Calculated properties

formula; system; functional; remark; result
clean In0.5Ga0.5As(110); C atom (bonded to H and 2 C) of intact adsorbed acetylacetone (enol), at a coverage of 0.69/nm²; HSE06 ΔSCF on r2SCAN+rVV10 geometries; "its lab check passed, but had no case like this; the alloy is an ordered stand-in; less sure, as electrons probably drifted into a level that the hole pulls down"; core-level C 1s binding energy (from the vacuum level of the adsorbate-free surface, calibrated to one measured line) 290.02 eV
gaseous FNO2; name: nitryl fluoride; binary-encounter-Bethe (BEB) theory on G0W0 levels//ωB97X-D3(BJ); not checked against measurements; electron energy at the peak of the ionization cross section 110 eV